{"compound": "AgCdCsTe₂(100) slab", "space_group": "I4̄m2", "system": "4.6 Å slab", "method": "r2SCAN", "surface energy [J/m²]": 0.29}
{"compound": "Mg3IrCu2", "space_group": "P-3m1", "system": "(10-10) surface, 11.4 Å film", "method": "r²SCAN+SOC", "surface energy [J/m²]": 1.56}